{"compound": "CCH2CHC adsorbed on CN-precovered Ru(0001) with 2.0 CN per nm²", "system": "in-plane cell area 1.02 nm²", "method": "rev-vdW-DF2", "net QTAIM charge on the adsorbate [e]": -0.82, "change in surface work function after adsorption [eV]": -0.49, "harmonic ν_max of the adsorbate [cm-1]": 3029}
{"compound": "N(ads) on Mo(110) predosed with Si to 16.9 atoms per nm²", "system": "in-plane cell area 1.12 nm²", "method": "rev-vdW-DF2", "net QTAIM charge on the adsorbate [e]": -2.26, "change in surface work function after adsorption [eV]": 0.12, "harmonic ν_max of the adsorbate [cm-1]": 634}